Compound; Space group; Theory; Result
Ba3Zr3O12B2; P-62m; hybrid DFT (HSE06); calculated Eg^dir 5.46 eV
AgCsCl2; Cmcm; HSEsol; E_form -1.4 eV per atom
chromium(II,III) fluoride; C2/c; r2SCAN+U+rVV10; E_form -2.9 eV per atom
BeB2O4; Cc; an optimally tuned hybrid (PBE-based); "offset of the lowest direct gap above the band gap, calculated with the optimally tuned hybrid 0.08 eV; optimally tuned αSR 38.5 %; spatial spread of the Wannier orbital on which the hybrid functional is tuned 0.77 Å²"
ThBi3O4F5; P4/n; DFT (r2SCAN); E_form -2.6 eV per atom
CsSrCl3; Pnma; DFT (PBE); V/N 37 A^3/atom
CuSiB6S2; P-1; hybrid DFT (HSE06); calculated band-gap energy 1.7 eV
Te18Cl2; C2; r2SCAN+D4; formation energy with respect to competing phases 32 meV per atom